Simulation summary

[DFT (r2SCAN)] Br1 Cl1 N2 Th2 (space group #99), 1/1 SL (remark: doubtful): hole mass (harmonic mean over directions) = 1.069 m_e
[DFT (r2SCAN)] Cu1 Ga1 S1 Se1 (space group #24), 1/1 SL: hole mass (harmonic mean over directions) = 0.295 m_e
[DFT (PBEsol)] Al1 Ga1 In2 P4 (space group #115), 1/1 SL: hole mass (harmonic mean over directions) = 0.204 m_e
[DFT (PBE)] KTlTeCl6 (space group F-43m), 1 + 1 superlattice: hole mass (harmonic mean over directions) = 2.270 m_e
[RPBE] S2 Se2 Sn1 Zr1 (space group #156), 2/2 SL: hole mass (harmonic mean over directions) = 0.346 m_e
[r2SCAN+rVV10] Cd4 S1 Se2 Te1 (space group #156), 1/1 SL: hole mass (harmonic mean over directions) = 0.254 m_e
[DFT (r2SCAN)] Li2 Rb2 S1 Se1 (space group #25), 3/3 SL: hole mass (harmonic mean over directions) = 1.144 m_e
[DFT (PBEsol)] Ag4TiSe4 (space group I-42m) (remark: doubtful): hole mass (harmonic mean over directions) = 2.314 m_e
[DFT (PBEsol)] Mg1 Se2 Sn1 (space group #6): hole mass (harmonic mean over directions) = 0.550 m_e
[PBEsol+SOC] InAlP2 (space group P-4m2) (remark: doubtful: the result may have an error that comes from the set-up or the analysis): hole mass (harmonic mean over directions) = 0.268 m_e
[DFT (r2SCAN)] Ge2 S1 Se1 Sn2 Te2 (space group #6), 2/2 SL: hole mass (harmonic mean over directions) = 0.222 m_e
[rev-vdW-DF2] Sn4SSe2Te (space group Pm): hole mass (harmonic mean over directions) = 0.501 m_e
[DFT (r2SCAN)] wurtzite aluminium arsenide: hole mass (harmonic mean over directions) = 0.328 m_e
[LDA (VWN)] Mo1 Se1 Te1 (space group #160): hole mass (harmonic mean over directions) = 1.055 m_e
[r2SCAN+D3(BJ)] In3GaTe2S2 (space group P3m1): hole mass (harmonic mean over directions) = 0.339 m_e
[DFT (PBE)] Ba1 O4 Sr1 (space group #123), 1/1 SL: hole mass (harmonic mean over directions) = 2.595 m_e
[PBEsol+D3] Br6 Cd1 Cs2 Pb1 (space group #123), 1/1 SL: hole mass (harmonic mean over directions) = 0.170 m_e, shear modulus (Hill average) = 13.67 GPa, Young's modulus (Hill average) = 36.19 GPa, Poisson's ratio (Hill average) = 0.324, longitudinal speed of sound in a polycrystal = 3.245 km/s, transverse speed of sound in a polycrystal = 1.657 km/s
[PBE+rVV10L] PdBrCl (space group P2/c), 2 + 2 superlattice (remark: doubtful): hole mass (harmonic mean over directions) = 2.104 m_e
[DFT (PBE)] Nb1 O8 Sc2 Ta1 (space group #65), 1/1 SL: hole mass (harmonic mean over directions) = 2.167 m_e, shear modulus (Hill average) = 92.15 GPa, Young's modulus (Hill average) = 237.0 GPa
[DFT (PBEsol)] In1 N2 Sc1 (space group #156), 1/1 SL (remark: doubtful): hole mass (harmonic mean over directions) = 0.591 m_e
[r2SCAN+SOC] B2 caesium bromide: hole mass (harmonic mean over directions) = 1.151 m_e
[MS2] Al1 As1 Ga1 In1 P2 (space group #25), 2/2 SL: hole mass (harmonic mean over directions) = 0.249 m_e
[DFT-LDA] As1 B4 P1 Sb2 (space group #160), 1/1 SL: hole mass (harmonic mean over directions) = 0.241 m_e
[DFT (r2SCAN)] Mg3 S1 Se5 Zn3 (space group #8), 1/1 SL: hole mass (harmonic mean over directions) = 0.499 m_e
[DFT (PBE)] K1 Li1 Nb1 O6 Ta1 (space group #146), 1/1 SL: hole mass (harmonic mean over directions) = 1.827 m_e
[AM05] rock salt strontium sulphide: hole mass (harmonic mean over directions) = 0.520 m_e
[DFT (PBEsol)] ZnHgHf2O6 (space group R-3), 2 + 2 superlattice: hole mass (harmonic mean over directions) = 2.144 m_e
[vdW-DF-C09] Al1 As2 In1 (space group #26): hole mass (harmonic mean over directions) = 0.160 m_e
[DFT-LDA] Al1 As1 In1 P1 (space group #25): hole mass (harmonic mean over directions) = 0.137 m_e
[DFT (PBE)] La2Te2BrCl (space group Pmc21), 1 + 1 superlattice: hole mass (harmonic mean over directions) = 0.560 m_e
[DFT (PBE)] Ge1 N2 O1 Si1 (space group #8), 2/2 SL: hole mass (harmonic mean over directions) = 2.681 m_e
[DFT (PBEsol)] La1 Nb1 O8 Sc1 Ta1 (space group #8), 1/1 SL (remark: doubtful): hole mass (harmonic mean over directions) = 5.166 m_e